Computed values

RbTl2IrBr6 [Pmmn, no. 59] by r²SCAN+rVV10 → quadrupole asymmetry parameter for rubidium 0.11, quadrupole asymmetry parameter for thallium 0.06
NbAg2Au8 [C2/m, no. 12] by DFT-r2SCAN → quadrupole asymmetry parameter for silver 0.29
RhPd4Pt4 [I4/mmm] by DFT-r2SCAN → quadrupole asymmetry parameter for palladium 0.84
La3Pt2Ga3 [P-62m, no. 189] by DFT-r2SCAN → quadrupole asymmetry parameter for lanthanum 0.22, Vzz(Pt) 30.9 ×10²¹ V/m², quadrupole asymmetry parameter for platinum 0.00
LaRhIrAl5 [Imm2, no. 44] by DFT-r2SCAN → quadrupole asymmetry parameter for rhodium 0.27
RhPtGe4 [C2/c, no. 15] by DFT-r2SCAN → quadrupole asymmetry parameter for rhodium 0.79, Vzz(Pt) -13.4 ×10²¹ V/m², quadrupole asymmetry parameter for platinum 0.89
ThAu [Cmcm] by DFT-r2SCAN → quadrupole asymmetry parameter for thorium 0.26, Vzz(Au) 24.0 ×10²¹ V/m², quadrupole asymmetry parameter for gold 0.50
SrCa3Au [Pm-3m, no. 221] by DFT-r2SCAN → quadrupole asymmetry parameter for calcium 0.00
La2YAu2 [P4/mbm, no. 127] by DFT-r2SCAN → quadrupole asymmetry parameter for lanthanum 0.26
HfNi2Pt [Cmcm, no. 63] by DFT-r2SCAN → quadrupole asymmetry parameter for hafnium 0.36
TaNb2Au [Cmmm, no. 65] by DFT-r2SCAN → quadrupole asymmetry parameter for tantalum 0.16
VCo2Ir [P4/mmm, no. 123] by DFT-r2SCAN → quadrupole asymmetry parameter for cobalt 0.74